Calculated properties

Sn2PtPd in Pmn21, No. 31; DFT-LDA (remark: doubtful: it includes the strain energy of another functional's geometry); energy of mixing from PdSn and PtSn in the Pnma structure: -11.82 meV/atom